At the r²SCAN level, the nickel cobalt gallium oxide Ni2CoGaO6 in No. 146 (+1% (0001) biaxial strain) shows a lattice constant a of 4.915 Å, a length of lattice vector c of 13.11 Å, a ρ of 6.212 g/cm3, a mean nearest-neighbour distance of 1.910 Å, a minimum first-shell coordination distance d_min of Ni of 1.893 Å and a longest center-to-vertex distance in the Ni coordination polyhedron of 2.071 Å.
At the GGA-PBEsol level, TaIr3Al2 intermetallic in No. 123 (pressure: 20 GPa) shows a calculated energy band gap of 0.00 eV.